Computed values

K2SiAs2 (space group Ibam) by HSE06 → calculated widest DOS gap near the Fermi level E_F 1.737 eV, calculated HOMO-LUMO gap 1.737 eV
CsAcSSe (space group R3m) by PBEsol → elastic stiffness c33 54.71 GPa, elastic stiffness c44 11.25 GPa, Poisson's ratio ν_H in the Hill approximation 0.295, v_L (polycrystal) 3.095 km s⁻¹, polycrystalline transverse sound velocity 1.669 km s⁻¹, Debye temperature (elastic) 168.6 K
intermetallic Mg4Pt2PdAg (space group R-3m), (11-20)-oriented surface, 9.0 Å slab by PET-OMat-S (machine-learned potential) → surface energy 1.00 J m-2
intermetallic AgInSn (space group F-43m), (110)-oriented surface, 11.7 Å slab by GAM (remark: doubtful: it includes the strain energy of another functional's geometry) → surface energy 0.29 J m-2
ordered InP0.25As0.5Sb0.25 (space group I-4), silicon on the arsenic site (Si_As) (site 2 of 2), substitution level 1/8 by optB88-vdW (remark: doubtful: it includes the strain energy of another functional's geometry) → substitution energy E_sub 1.35 eV
intermetallic BaMgPt2Al (space group I-4m2), (100)-oriented surface, 8.6 Å slab by r2SCAN+SOC → work function φ 3.28 eV
Ba4CaSn3O12 (space group Im-3m), neutral C interstitial, 40-atom cell by PBEsol → electronic density of states near the Fermi level (within about 0.4 eV) 0.000 states/eV per atom
ordered Sn0.4375Ge0.375Si0.1875 (space group Pm), lead on the tin site (Pb_Sn) (site 1 of 7), substitution level 1/14 by HSE06 → calculated HOMO-LUMO gap 0.000 eV